Computed values

DFT-PBEsol gives rutile NbO2 (space group P42/mnm) a formation energy from the elements of -2.65 eV/atom. Experimentally, it has a formation enthalpy of -797 kJ/mol (rutile type).

DFT-PBE predicts that MoSnS4 (space group P-3m1) (remark: doubtful: it includes the strain energy of another functional's geometry) has a formation energy from the elements of -0.36 eV/atom.

DFT (LDA) gives ordered Hf₀.₇₅Zr₀.₂₅O₂ (space group Amm2) (remark: doubtful: it includes the strain energy of another functional's geometry) a formation energy from the elements of -4.00 eV/atom.

DFT (LDA) gives Zr₂Si₃C₅ (space group R3m) (remark: doubtful: it includes the strain energy of another functional's geometry) a formation energy from the elements of 0.01 eV/atom.

PET-MAD-S 1.6 (machine-learned potential) gives ordered HgS₀.₂₅Se₀.₂₅Te₀.₅ (space group Pmm2) a formation energy from the elements of -0.07 eV/atom.

DFT-PBEsol gives CuAl (space group P4/nmm) a formation energy from the elements of -0.14 eV/atom. Experiment gives CuAl (C2/m) a formation enthalpy of -9.8 kcal/mol, or -0.212 eV/atom (298 K).

DFT (LDA) gives SnTiO₄ (space group R3̄m) (remark: doubtful: it includes the strain energy of another functional's geometry) a formation energy from the elements of -2.53 eV/atom.

SevenNet-0 (machine-learned potential) gives Li3Al2Bi2 (space group C2/m) a formation energy from the elements of -0.22 eV/atom.